Calculated properties

GaN(000-1):H, neutral P atom on N's site, H on three top atoms in four, 1.05 nm² cell by r²SCAN+rVV10 => mean length of the P atom's bonds to the host (in the top atomic layer (a covered site)) 2.27 Å, mean host–P bond length for substitutional P at a threefold site in the top atomic layer 2.28 angstrom, average phosphorus–host bond length (phosphorus in the third atomic layer) 2.23 angstrom, fifth-layer mean P–host bond length 2.21 angstrom